Computed values

formula	symmetry	case	theory	result
NdB3O6	C2/c	electrons	HSE06	maximum power factor per unit relaxation time (PF/τ) at 300 K 18 ×10¹⁰ W/(m K² s); maximum power factor per unit relaxation time (PF/τ) at 600 K 30 ×10¹⁰ W/(m K² s); maximum power factor per unit relaxation time (PF/τ) at 900 K 37 ×10¹⁰ W/(m K² s)
Zn8Se7S	F-43m	holes	PBEsol on HSE06 bands with spin–orbit coupling	energy of the highest-frequency phonon mode 36 meV
FeCoMg$_{14}$O$_{16}$	P4/mmm, No. 123	-	HSE06	high-frequency dielectric constant 3.19; refractive index n 1.79; birefringence 0.018; R (below E$_g$) 0.080; α$_{el}$ 30.2 Å³ per formula unit
TaSrAsO$_6$	P312, No. 149	electrons	r2SCAN with spin–orbit coupling	Seebeck coefficient (1e+18 cm⁻³ doping, 300 K) -456 μV K⁻¹; Seebeck coefficient (1e+19 cm⁻³ doping, 300 K) -262 μV K⁻¹; Seebeck coefficient (1e+20 cm⁻³ doping, 300 K) -100 μV K⁻¹; Seebeck coefficient (1e+21 cm⁻³ doping, 300 K) -29 μV K⁻¹